DFT results

NaLi2CrO4 (No. 121) by PBEsol+DMFT -> calculated band gap 0.0 eV